DFT results

With r2SCAN+rVV10, we obtain for trigonal PdAu2Te6 (P-31m) a D(E_F) with spin-orbit interaction of 0.55 per eV per atom.
With r2SCAN meta-GGA, we obtain for tetragonal SrMg2PtSn (I4mm) a D(E_F) with spin-orbit interaction of 0.51 per eV per atom.
Calculations on Ba5Pd2Au5 (C2/m) with r2SCAN meta-GGA yield a D(E_F) with spin-orbit interaction of 0.52 per eV per atom.
Calculations on tetragonal Hf3Ni12Zn (P4/mmm) with r2SCAN meta-GGA yield a D(E_F) with spin-orbit interaction of 0.27 per eV per atom and an atomization energy per atom with SOC of 5.04 eV atom⁻¹.
Calculations on monoclinic CuIn2Te4 (C2/m) with r2SCAN+rVV10 yield a D(E_F) with spin-orbit interaction of 0.20 per eV per atom.
With r2SCAN meta-GGA, we obtain for tetragonal Au2RhIn (P4/mmm) a D(E_F) with spin-orbit interaction of 0.22 per eV per atom.
Calculations on rhombohedral Nb2AuC (R3m) with r2SCAN meta-GGA yield a D(E_F) with spin-orbit interaction of 0.69 per eV per atom.
Calculations on orthorhombic Ca3Pd3Pt (Cmcm) with r2SCAN meta-GGA yield a D(E_F) with spin-orbit interaction of 0.42 per eV per atom.
With r2SCAN meta-GGA, we obtain for hexagonal YPdPt4 (P-6m2) a D(E_F) with spin-orbit interaction of 0.70 per eV per atom.
Calculations on tetragonal Hf4MnPd (P4/mmm) with r2SCAN meta-GGA yield a D(E_F) with spin-orbit interaction of 0.91 per eV per atom.
Calculations on L13 Pt3Cu with r2SCAN meta-GGA yield a D(E_F) with spin-orbit interaction of 0.73 per eV per atom and an atomization energy per atom with SOC of 4.96 eV atom⁻¹.
Calculations on cubic MgHfRuIr (F-43m) with r2SCAN meta-GGA yield a D(E_F) with spin-orbit interaction of 0.60 per eV per atom and an atomization energy per atom with SOC of 5.73 eV atom⁻¹.